DFT results

When FeCaOTe [#11] is calculated with PBEsol+SOC, the largest single-site spin moment (m_max) is 3.180 Bohr magnetons and the largest magnitude of the atomic orbital moment μ_L is 0.088 Bohr magnetons.
We ran HISS on ZrVSe4 [C2/m] and found that its largest single-site spin moment (m_max) is 1.837 Bohr magnetons.
When Mn6Se4TeS [Cm] is calculated with DFT (r2SCAN), the largest single-site spin moment (m_max) is 4.573 Bohr magnetons.
We ran hybrid DFT (HSE06) on TaTi3O7 [#20] and found that its largest single-site spin moment (m_max) is 0.750 Bohr magnetons.